formula & space group & system & functional & remark & formation enthalpy [eV] \\
\hline
AgNCO & Cmcm & Ag(i)^{×} defect, 32-atom supercell, referenced to the pure elements & LDA & doubtful: it includes the strain energy of another functional's geometry & 1.42 \\
intermetallic Ca2MnPd9 & P4/mmm & V(Ca)^{×} defect, 24-atom supercell, referenced to the pure elements & SOGGA11 & doubtful: it includes the strain energy of another functional's geometry & 2.81 \\